Formula  Symmetry  Functional  Drude plasma frequency [eV]  Root-mean-square Fermi velocity [×10⁵ m/s]  Product of electrical resistivity ρ and carrier mean free path λ [×10⁻¹⁶ Ω m²]  Minimum unscreened plasma frequency [eV]  Drude plasma energy (maximum over directions) [eV]  Resistivity–mean free path product along the best axis [×10⁻¹⁶ Ω m²]
SrMg<sub>3</sub>Ag<sub>2</sub>  P6/mmm, hexagonal  r²SCAN  4.91  7.22  15.8  4.12  6.21  10.5
Ca<sub>2</sub>La<sub>2</sub>In<sub>2</sub>N  I4<sub>1</sub>/amd, tetragonal  r²SCAN  2.32  3.63  35.7  1.33  2.68  26.1
Sc<sub>4</sub>MgZn  P4/mmm, tetragonal  r²SCAN  2.42  2.78  26.0  1.10  2.86  18.9
UNiZn  P-62m  r²SCAN  1.79  1.91  32.0  1.76  1.80  30.6